Computed values

Te2O2SeS in Pm, monoclinic, +2% biaxial (001) strain at constant perpendicular cell length | DFT-LDA | electron band mass 0.27 m_0
KSrAs in P4/nmm | r2SCAN meta-GGA | electron band mass 0.26 m_0